Simulation summary

crystal; space group; system; functional; remark; result
ZnHgS2; Pna21; +2% biaxial strain in the (001) plane; r²SCAN; without LO-TO splitting; highest phonon wavenumber at q = 0 (without LO–TO splitting) 316 1/cm
Bi2InTlS4; R-3m; 1 + 1 superlattice; r²SCAN; doubtful: the gap is so narrow that the bands may be inverted; orientationally averaged effective hole mass (harmonic average) 0.186 m0
Al3Cu2Rh; P-3m1; -; PET-MAD-S 1.6 (machine-learned potential); -; E_form -0.6 eV atom⁻¹
W3MoO12; Pm; -; GGA-PBEsol; -; E_form -2.1 eV atom⁻¹
V2CdZnCu2O8; C2/m; +4.5% biaxial strain in the (001) plane, other dimensions held; r²SCAN; -; "lowest zone-center optical phonon frequency (negative if imaginary) 25.38 1/cm; average ε∞ 5.758; zero-frequency electronic refractive index (directional average) 2.400"
TaGe; Pnma; -; HSE; -; calculated band gap 0.0 eV
VAu3Te4; P-43m; -; PET-OMAD-S (machine-learned potential); -; bulk modulus B0 24 GPa
cobalt orthovanadate; P-1; -; HSE; -; highest spin magnetic moment among all atomic sites 2.661 μB
W2HfSi2C5; P3m1; on the lattice of W2TiSi2C5; HSE; -; average DOS within approximately ±0.2 eV of the Fermi level 0.400 states/eV per atom
AgSn2Te3; Immm; -; r2SCAN+rVV10; -; average DOS within approximately ±0.2 eV of the Fermi level 0.365 states/eV per atom
Ge2SiC; P-4m2; at 6 GPa; DFT-LDA; -; average volume per atom 15 Å^3/atom
Lu2ZrInO; P4/mmm; -; mBEEF; -; average DOS within approximately ±0.2 eV of the Fermi level 0.605 states/eV per atom
Sn2In2Mg4CaSr; Amm2; -; r2SCAN+D3(BJ); doubtful: it includes the strain energy of another functional's geometry; E_form -0.4 eV atom⁻¹
Al4InSb5; I-4m2; -2.4% biaxial strain in the (001) plane; r²SCAN; -; "lowest zone-center optical phonon frequency (negative if imaginary) 41.05 1/cm; average ε∞ 10.78; zero-frequency electronic refractive index (directional average) 3.284"
Hg3Cd2STe4; Cm; -; HSE; -; E_form -0.4 eV atom⁻¹
Al4Pt2MoW; Pmmm; -; BEEF-vdW; -; E_form -0.4 eV atom⁻¹
PbMn4Ba2Ge3; Amm2; -; r²SCAN; doubtful: it relaxed to a cell whose proportions differ from the given one's by over 8%; average volume per atom 25 Å^3/atom
PbGe5Si2; P3m1; -; DFT-LDA; doubtful: it includes the strain energy of another functional's geometry; E_form 0.1 eV atom⁻¹
VMgO3; Cmcm; +1.6% biaxial strain in the (100) plane, other dimensions held; PBEsol+DMFT; -; calculated band gap 1.2 eV
Ba2PI; R-3m; -; PET-OMat-S (machine-learned potential); -; E_form -1.5 eV atom⁻¹
Zn2Pb2S3Se; P3m1; -; HSE; -; calculated band gap 1.6 eV
Sn2In2Cd3MgSr2; C2; -; r²SCAN; -; "longitudinal sound velocity vl (polycrystalline) 3.641 km s⁻¹; vt (polycrystal) 2.095 km s⁻¹; elastic Debye temperature θD 229.1 K"
ruthenium aluminide; I41/amd; on the lattice of RuPt; r²SCAN; -; "average nearest-neighbour interatomic distance 2.719 Å; average Al-site bond length (12 nearest neighbors) 2.727 Å"
ruthenium diboride; Pmmn; +0.75% shear strain between [001] and [100]; HSE; without LO-TO splitting; highest phonon wavenumber at q = 0 (without LO–TO splitting) 855 1/cm